AsLiO4Sr (space group P63) / r²SCAN / e_33,max 0.04 C/m² / maximum longitudinal piezoelectric coefficient d_33 1.5 pC/N / maximum piezoelectric voltage constant g_33 17.6 mV m/N / maximum shear piezoelectric coefficient 2.6 pC/N / largest squared coupling factor of the longitudinal thickness mode 0.0 % / minimum principal piezoelectric strain coefficient for a field along the polar axis -1.5 pC/N
BaCdS4Si (space group Ama2) / r2SCAN+rVV10 / e_33,max 0.22 C/m² / maximum longitudinal piezoelectric coefficient d_33 4.5 pC/N / maximum piezoelectric voltage constant g_33 60.2 mV m/N / maximum shear piezoelectric coefficient 9.5 pC/N / hydrostatic piezoelectric strain constant 3.7 pC/N / largest squared coupling factor of the longitudinal thickness mode 1.0 %
Zn(OH)Cl (space group Pna21) / GGA-PBEsol / e_33,max 0.26 C/m² / hydrostatic piezoelectric strain constant 8.1 pC/N / largest squared coupling factor of the longitudinal thickness mode 5.1 % / largest transverse piezoelectric stress coefficient e31,f of a film clamped in plane 0.27 C/m² / max. harvester FoM e31,f²/ε 1.3 GPa
Ba13La2Ti16O48 (space group R3m) / r²SCAN / e_33,max 7.99 C/m² / maximum longitudinal piezoelectric coefficient d_33 225.6 pC/N / maximum piezoelectric voltage constant g_33 94.7 mV m/N / maximum shear piezoelectric coefficient 456.6 pC/N / hydrostatic piezoelectric strain constant 29.4 pC/N / largest squared coupling factor of the longitudinal thickness mode 46.2 %
NaBa4Be2Zr2B6O18ICl2 (space group P42nm) / GGA-PBEsol / e_33,max 1.53 C/m² / maximum longitudinal piezoelectric coefficient d_33 20.4 pC/N / maximum piezoelectric voltage constant g_33 157.0 mV m/N / maximum shear piezoelectric coefficient 21.4 pC/N / hydrostatic piezoelectric strain constant 8.9 pC/N / largest squared coupling factor of the longitudinal thickness mode 20.3 %
Ba7Fe2KNb3O24Ti3 (space group R3m) / PBEsol+U / e_33,max 7.82 C/m² / maximum longitudinal piezoelectric coefficient d_33 45.6 pC/N / maximum piezoelectric voltage constant g_33 28.0 mV m/N / maximum shear piezoelectric coefficient 82.8 pC/N / hydrostatic piezoelectric strain constant 32.1 pC/N / largest squared coupling factor of the longitudinal thickness mode 17.5 %